DFT results

At the r²SCAN+rVV10//rev-vdW-DF2 level, atomic phosphorus on the Ru/Si-terminated (110) face of CsCl-structured RuSi (0.97 nm² cell) (remark: not checked against measurements) shows an E_f per adsorbate at 16.5 nm⁻² (average, referenced to PH3(g) and H2(g)) of -0.35 eV.

According to RPBE//rev-vdW-DF2, the Mo/Si-terminated tetragonal MoSi2(110) surface with an adsorbed N(CH3)2 layer (1.25 nm² cell) (remark: not checked against measurements) has an adlayer formation energy per adsorbate at 5.6 nm⁻², from CH4(g), NH3(g) and H2(g) of 3.10 eV.

According to rev-vdW-DF2, an adlayer of SiH3 on Si-terminated NiSi2(111) (1.15 nm² cell) (remark: not checked against measurements) has an E_f per adsorbate at 7.8 nm⁻² (average, referenced to SiH4(g) and H2(g)) of -0.31 eV, an E_f per adsorbate at 8.7 nm⁻² (average, referenced to SiH4(g) and H2(g)) of -0.05 eV and an E_f per adsorbate at 9.5 nm⁻² (average, referenced to SiH4(g) and H2(g)) of 0.17 eV.

At the optB88-vdW//rev-vdW-DF2 level, an adlayer of atomic H on Si-terminated Mo3Si(110) (1.35 nm² cell) (remark: not checked against measurements; lies above a mixture of thinner and denser layers in rev-vdW-DF2) shows a ΔE_f per adsorbate at 3.0 nm^-2 vs. H2(g), mean of -0.06 eV, a ΔE_f per adsorbate at 5.9 nm^-2 vs. H2(g), mean of -0.09 eV, a ΔE_f per adsorbate at 8.9 nm^-2 vs. H2(g), mean of -0.08 eV and a ΔE_f per adsorbate at 11.8 nm^-2 vs. H2(g), mean of -0.09 eV.